Simulation summary

DFT (PBEsol) predicts that the band of the antisymmetric deformation of CH3 bonded to Si (6 modes per cell) at the reacting site before the step O-SiMe3* + AlCl3 → O-AlCl2* + SiMe3Cl (earlier: SiMe3(NMe2) binds at O-H and loses NMe2 as HNMe2) on α-cristobalite SiO2(101) with a single-silanol density of 4.9 nm⁻² (1.6 nm² cell) (remark: not checked against measurements) has an infrared band strength per cell for out-of-plane polarisation of 12 km/mol.